DFT results

Ir(111) (clean surface), N atom (in C2H6N; bonded to 2 C, and to Ir of the surface) of reacted Sn(NMe2)4 (split into C6H18N3Sn (on Ir) and C2H6N (on Ir)), 0.98 nm⁻² coverage / r2SCAN+rVV10 (remark: other products may be lower) / minimum N–C bond length 1.44 Å / N-C bond length (max) 1.45 Å / r(N_ads–Ir_surf) 1.95 Å / z coordinate relative to the highest non-hydrogen atom of the slab without adsorbate 2.1 Å
amorphous Si3N4 slab terminated by NH2 (4.3 nm⁻²) and NH (4.3 nm⁻²), N atom (bonded to 2 C and Sn; one of 3 alike) of intact adsorbed Sn(NMe2)4, 0.86 nm⁻² coverage / r2SCAN+rVV10 (remark: one small patch, and a learned potential made the glass; the surface is metastable, as it has a lower form; partly dissociated, with a bond stretched by over 18%; a bond of the surface opens) / minimum N–C bond length 1.44 Å / N-C bond length (max) 1.45 Å / N–Sn bond length 2.06 Å / z coordinate relative to the highest non-hydrogen atom of the slab without adsorbate 3.1 Å
Ru(0001) with one hcp-bound O atom per four top-layer Ru atoms (2×2 periodicity), N atom (bonded to 2 C and Ta; one of 5 alike) of intact adsorbed Ta(NMe2)5, 0.99 nm⁻² coverage / r2SCAN+rVV10 / minimum N–C bond length 1.41 Å / N-C bond length (max) 1.46 Å / N–Ta bond length 2.06 Å / z coordinate relative to the highest non-hydrogen atom of the slab without adsorbate 2.7 Å
hydroxylated m-HfO2(001) at a bridging OH coverage of 7.6 nm⁻², N atom (in C6H18HfN3; bonded to 2 C and Hf; one of 2 alike) of the adsorbed product of the step O-H* + Hf(NMe2)4 → O-Hf(NMe2)3* + HNMe2, 0.95 nm⁻² coverage / r2SCAN+rVV10 (remark: the product may have lower forms) / minimum N–C bond length 1.44 Å / N-C bond length (max) 1.45 Å / N–Hf bond length 2.07 Å / z coordinate relative to the highest non-hydrogen atom of the slab without adsorbate 2.6 Å
a-Al2O3 with OH coverage of 7.2 nm⁻², N atom (bonded to 3 C, and to Al of the surface) of intact adsorbed NMe3, 0.90 nm⁻² coverage / r2SCAN+rVV10 (remark: one small patch, and a learned potential made the glass; the surface is metastable, as it has a lower form) / minimum N–C bond length 1.48 Å / N-C bond length (max) 1.49 Å / r(N_ads–Al_surf) 2.10 Å / z coordinate relative to the highest non-hydrogen atom of the slab without adsorbate 0.2 Å
α-cristobalite SiO2(101) with 4.9 single silanols per nm², N atom (in C12H34HfN4; bonded to 2 C and Hf; one of 2 alike) of reacted Hf(NEtMe)4 (turned into C12H34HfN4 (with H2 from the slab, on O)), coverage 0.61 per nm² / r2SCAN+rVV10 (remark: other products may be lower) / minimum N–C bond length 1.45 Å / N-C bond length (max) 1.46 Å / N–Hf bond length 2.01 Å / z coordinate relative to the highest non-hydrogen atom of the slab without adsorbate 2.5 Å
pristine NiAl (110) facet, N atom (bonded to 2 C and Si, and to Al of the surface; one of 2 alike) of intact adsorbed SiMe2(NMe2)2, 1.08 nm⁻² coverage / r2SCAN+rVV10 / minimum N–C bond length 1.48 Å / N-C bond length (max) 1.49 Å / N–Si bond length 1.80 Å / r(N_ads–Al_surf) 2.31 Å / z coordinate relative to the highest non-hydrogen atom of the slab without adsorbate 2.6 Å
bare Ge(100), with buckled dimers (p(2×2)), N atom (in C9H24HfN3; bonded to 2 C and Hf) of the adsorbed product of the step Hf(NEtMe)4 → Hf(NEtMe)3* + NEtMe*, coverage 0.78 per nm² / r2SCAN+rVV10 (remark: the product may have lower forms) / minimum N–C bond length 1.45 Å / N-C bond length (max) 1.46 Å / N–Hf bond length 2.02 Å / z coordinate relative to the highest non-hydrogen atom of the slab without adsorbate 3.2 Å
gaseous (3-dimethylaminopropyl)dimethylindium (InMe2(dmp)), N atom (bonded to 3 C and In), isolated-molecule calculation / r2SCAN+rVV10 / minimum N–C bond length 1.46 Å / N-C bond length (max) 1.48 Å / N–In bond length 2.41 Å
Mo(110) (clean surface), N atom (bonded to 2 C and Zr, and to Mo of the surface; one of 3 alike) of intact adsorbed ZrCp(NMe2)3, 0.89 nm⁻² coverage / r2SCAN+rVV10 / minimum N–C bond length 1.46 Å / N-C bond length (max) 1.47 Å / N–Zr bond length 2.24 Å / r(N_ads–Mo_surf) 2.28 Å / z coordinate relative to the highest non-hydrogen atom of the slab without adsorbate 2.4 Å
H:Si0.5Ge0.5(100)-(2×1) with both atoms of every dimer singly H-terminated, N atom (bonded to 3 C; one of 2 alike) of intact adsorbed 1,3-dimethylimidazol-2-ylidene, 0.82 nm⁻² coverage / r2SCAN+rVV10 (remark: one random arrangement of the alloy; at best metastable, as a reacted form is lower; a bond of the surface opens) / minimum N–C bond length 1.36 Å / N-C bond length (max) 1.46 Å / z coordinate relative to the highest non-hydrogen atom of the slab without adsorbate 2.5 Å
bare amorphous InGaZnO4, N atom (bonded to 2 C and Zr, and to Zn of the surface) of intact adsorbed ZrCp(NMe2)3, coverage 0.86 per nm² / r2SCAN+rVV10 (remark: one small patch, and a learned potential made the glass; at best metastable, as a reacted form is lower) / minimum N–C bond length 1.47 Å / N-C bond length (max) 1.48 Å / N–Zr bond length 2.27 Å / r(N_ads–Zn_surf) 2.06 Å / z coordinate relative to the highest non-hydrogen atom of the slab without adsorbate 0.5 Å
gaseous 1,4-di-tert-butyl-1,4-diazabutadiene (tBu-dad), N atom (bonded to 2 C; one of 2 alike), isolated-molecule calculation / r2SCAN+rVV10 / minimum N–C bond length 1.27 Å / N-C bond length (max) 1.46 Å
adsorbate-free CoSi2(111) cut to expose an intact Si-Co-Si sandwich layer, N atom (in C8H21N2Si; bonded to 2 C and Si, and to Si of the surface; one of 2 alike) of reacted SiH2(NEt2)2 (split into C8H21N2Si (on Co and Si) and H (on Co)), 0.91 nm⁻² coverage / r2SCAN+rVV10 (remark: other products may be lower) / minimum N–C bond length 1.49 Å / N-C bond length (max) 1.50 Å / N–Si bond length 1.86 Å / r(N_ads–Si_surf) 2.06 Å / z coordinate relative to the highest non-hydrogen atom of the slab without adsorbate 2.1 Å
pristine AlN (10-10) facet, N atom (bonded to 2 C and Si, and to Al of the surface; one of 2 alike) of intact adsorbed SiH(NMe2)3, 1.08 nm⁻² coverage / r2SCAN+rVV10 (remark: at best metastable, as a reacted form is lower) / minimum N–C bond length 1.49 Å / N-C bond length (max) 1.50 Å / N–Si bond length 1.80 Å / r(N_ads–Al_surf) 2.11 Å / z coordinate relative to the highest non-hydrogen atom of the slab without adsorbate 2.1 Å
Cu(111) (clean surface), N atom (bonded to 2 C and Hf, and to Cu of the surface; one of 3 alike) of intact adsorbed HfCp(NMe2)3, 0.67 nm⁻² coverage / r2SCAN+rVV10 / minimum N–C bond length 1.46 Å / N-C bond length (max) 1.47 Å / N–Hf bond length 2.13 Å / r(N_ads–Cu_surf) 2.20 Å / z coordinate relative to the highest non-hydrogen atom of the slab without adsorbate 2.5 Å
bare W(110), N atom (in C8H24N4Ta; bonded to 2 C and Ta, and to W of the surface; one of 3 alike) of reacted Ta(NMe2)5 (split into C8H24N4Ta (on W) and C2H6N (on W)), coverage 0.88 per nm² / r2SCAN+rVV10 (remark: other products may be lower) / minimum N–C bond length 1.46 Å / N-C bond length (max) 1.48 Å / N–Ta bond length 2.21 Å / r(N_ads–W_surf) 2.40 Å / z coordinate relative to the highest non-hydrogen atom of the slab without adsorbate 2.5 Å